Computed values

Calculations on trigonal Hf3MoW2N6 [P3] with DFT-PBEsol (remark: doubtful: it includes the strain energy of another functional's geometry) yield an alloy formation enthalpy from the P-6 parent compounds HfWN2 and HfMoN2 of 1.592 meV atom⁻¹.